With GAM, we obtain for tetragonal Sb₂Al₃P₅ [I4̄m2] (at a pressure of 3 GPa) a lowest optical phonon at the zone centre (negative if imaginary) of -127.2 cm⁻¹.

With r²SCAN+SOC, we obtain for cubic intermetallic Zr₃W [Pm3̄n] a density of states within about 0.2 eV of the Fermi level of 1.549 states/eV per atom.

Calculations on tetragonal barium copper phosphide (BaCuP) [I4₁md] with PET-OMat-S (machine-learned potential) yield an elastic constant C44 of 25.61 GPa, a Poisson's ratio (Hill average) of 0.283, a longitudinal speed of sound in a polycrystal of 4.244 km/s, a transverse speed of sound in a polycrystal of 2.333 km/s and an elastic Debye temperature of 269.9 K.

Calculations on cubic magnesium zinc telluride (MgZn₃Te₄) [P4̄3m] ((110) biaxial strain, ε = +1.5%) with DFT (PBEsol) (remark: doubtful) yield a static dielectric constant of 10.9.